- Y<sub>5</sub>Si<sub>3</sub> in P6<sub>3</sub>/mcm, Pd replacing Y (Pd<sub>Y</sub>) (15-fold site), substitution level 1/20: hybrid DFT (HSE06) (remark: doubtful: it includes the strain energy of another functional's geometry) energy of substitution 1.42 eV